Simulation summary

When a Pb-on-Ga substitution in GaCo2Zr5 in I4/mcm, No. 140 (1 in 4) is calculated with r²SCAN, the substitutional energy is 0.58 eV.
When a Ge-on-In substitution (site 2 of 2) in Al3In2BAs6 in Cm, No. 8 (1 in 6) is calculated with BEEF-vdW (remark: doubtful: it includes the strain energy of another functional's geometry), the substitutional energy is 0.69 eV.
We ran HSE06 on a S-on-N substitution in InZr3N2 in P63/mmc, No. 194 (1 in 12) and found that its substitutional energy is 1.33 eV.
We ran BEEF-vdW on a W-on-Hf substitution (14-fold site) in Hf4O in C2/c, No. 15 (1 in 24) and found that its substitutional energy is 1.98 eV.
When Zn substituting for In in CaInB2O6 in R-3 (1 in 4) is calculated with HSE06, the substitutional energy is 3.21 eV.
We ran PET-MAD-S 1.6 (machine-learned potential) on a Na-on-vanadium substitution in orthorhombic VCaO3 (1 in 8) and found that its substitutional energy is 2.69 eV.
We ran HSE06 on Sb substituting for As (next to 1 Al, 1 Ga and 2 In) in InGaAlAs3 in C2 (1 in 18) and found that its substitutional energy is 0.67 eV.
We ran r2SCAN+D3(BJ)-ATM on a Cu-on-Pd substitution (6-fold site) in Pd3MgO6 in Cmmm, No. 65 (1 in 12) (remark: doubtful: it includes the strain energy of another functional's geometry) and found that its substitutional energy is 0.68 eV.
When Sb substituting for Bi (site 2 of 2) in BiTaO4 in P-1 (1 in 4) is calculated with SCAN (remark: doubtful: it includes the strain energy of another functional's geometry), the substitutional energy is 0.12 eV.
We ran MACE-MPA-0 (machine-learned potential) on P substituting for O (site 1 of 6) in Y4Zr3O12 in P-1 (1 in 24) and found that its substitutional energy is 6.80 eV.
We ran HSE06 on an In-on-Si substitution (6-fold site) in HfGe2Si3N8 in C2/m, No. 12 (1 in 6) (remark: doubtful: it includes the strain energy of another functional's geometry) and found that its substitutional energy is 4.98 eV.
We ran optPBE-vdW on Ti substituting for La (site 2 of 2) in La2YScO6 in R3 (1 in 6) (remark: doubtful: it includes the strain energy of another functional's geometry) and found that its substitutional energy is 1.51 eV.
We ran GGA-PBEsol on an Os-on-Fe substitution in FeV4Ge3 in C2/c, No. 15 (1 in 4) and found that its substitutional energy is 0.38 eV.
We ran LDA on an In-on-Zn substitution in ordered Mg0.5Zn0.5Ni2 in F-43m, No. 216 (1 in 4) (remark: doubtful: it includes the strain energy of another functional's geometry) and found that its substitutional energy is -0.06 eV.
We ran PET-OMat-S (machine-learned potential) on an Au-on-Zn substitution in ZnCu3 in P63/mmc, No. 194 (1 in 6) and found that its substitutional energy is 0.22 eV.
We ran r²SCAN on Ge substituting for P (site 5 of 6) in TaNb3AsP3 in Cm (1 in 12) and found that its substitutional energy is 1.88 eV.
When Ru substituting for Cu in spinel GeCu2O4 in I41/amd (1 in 8) is calculated with r²SCAN, the substitutional energy is 1.37 eV.
When Sc substituting for Nb in NbPt6In in P4/mmm (1 in 4) is calculated with PET-OMAD-S (machine-learned potential), the substitutional energy is -1.73 eV.
We ran HSE06 on a P-on-N substitution (4-fold site) in beta-sodium azide (1 in 39) (remark: doubtful: it includes the strain energy of another functional's geometry) and found that its substitutional energy is 1.05 eV.
We ran LDA on Hg substituting for In in In2Ga3As4Sb in F222 (1 in 6) (remark: doubtful: it includes the strain energy of another functional's geometry) and found that its substitutional energy is 0.54 eV.
When a S-on-P substitution in ordered CaNi2P0.5As1.5 in P-4m2, No. 115 (1 in 4) is calculated with HSE06, the substitutional energy is 0.05 eV.
We ran GGA-PBEsol on a Ti-on-Ta substitution (site 1 of 2) in V2Ta3CN4 in P-6m2, No. 187 (1 in 12) and found that its substitutional energy is -0.46 eV.
We ran r²SCAN on a Ta-on-Hf substitution (site 1 of 3) in SnHf3O8 in P2, No. 3 (1 in 6) (remark: doubtful) and found that its substitutional energy is 3.15 eV.
When a Ta-on-W substitution (site 2 of 2) in Pt3Mo7W2 in Pm, No. 6 (1 in 4) is calculated with r2SCAN+SOC (remark: doubtful: it includes the strain energy of another functional's geometry), the substitutional energy is -0.60 eV.
When a Hf-on-W substitution in WTa3 in P4/mmm, No. 123 (1 in 8) is calculated with r2SCAN+SOC, the substitutional energy is 0.52 eV.
When a Bi-on-Ti substitution in B11 AuTi in P4/nmm, No. 129 (1 in 16) is calculated with GGA-PBEsol, the substitutional energy is 1.72 eV.
We ran r2SCAN+D3(BJ) on S substituting for N (site 1 of 6) in In5Al3N8 in Pm (1 in 16) and found that its substitutional energy is 1.05 eV.
We ran HSE06 on a Mn-on-vanadium substitution in Au2VNb2 in I4/mmm, No. 139 (1 in 5) and found that its substitutional energy is 1.76 eV.
We ran PET-OMat-S (machine-learned potential) on an Ag-on-Au substitution (next to 4 Al, 1 Au and 5 Mn) in AlAu3Mn2 in P4mm, No. 99 (1 in 12) and found that its substitutional energy is 0.68 eV.
When a Bi-on-Hf substitution in ordered Hf0.5Zr0.25Ti0.25Se2 in C2/m, No. 12 (1 in 8) is calculated with r2SCAN+D3(BJ), the substitutional energy is 4.21 eV.
We ran GGA-PBEsol on a Sn-on-Ga substitution in GaCr4Nb in F-43m, No. 216 (1 in 4) and found that its substitutional energy is 0.20 eV.
We ran HSE06 on a Si-on-Al substitution (site 3 of 4) in Al8YCa3 in P3m1, No. 156 (1 in 24) (remark: doubtful: it includes the strain energy of another functional's geometry) and found that its substitutional energy is 0.06 eV.